HSE run on Mg2CdSe3 (C2/m) (remark: doubtful: a label or description may not fit the structure that was computed) finished: energy relative to the composition-weighted average of CdSe and MgSe in their P3121 forms = 28.61 meV atom⁻¹
PET-OMat-S (machine-learned potential) run on orthorhombic Cr1 Mo1 (010) surface (Cmmm), 6.4 Å thick finished: γ_surf = 2.75 J m-2
PET-MAD-S 1.6+D3(BJ) (machine-learned potential) run on monoclinic Pt1 Se4 Zr1 (C2/m), ultrathin sheet, 1L finished: cleavage energy Ecl = 0.36 J m-2
HSE run on MgPbSSe (P-6m2), neutral Pb-on-Se antisite, 32-atom cell finished: calculated energy gap between occupied and unoccupied states = 0.000 eV
r²SCAN run on CuPN2 (I-42d), B substituting for P, 1 in 8 finished: net magnetic moment of the simulation cell (spin only) = 2 μB, maximum site-projected spin moment = 0.255 μB
r2SCAN+D3(BJ) run on 4Ha-NbSe2, Al_Nb defect (site 3 of 3), substitution level 1/12 finished: substitutional energy = 2.35 eV
r2SCAN+D3(BJ)-ATM run on TaW3S7Se (Pm), P substituting for S (site 5 of 7), 1 in 28 finished: DOS within ~0.4 eV of EF = 0.244 states/eV per atom
r2SCAN+rVV10 run on rhombohedral Ba1 F6 Re1 (11-20) surface (R-3m), 7.5 Å thick finished: γ_surf = 0.38 J m-2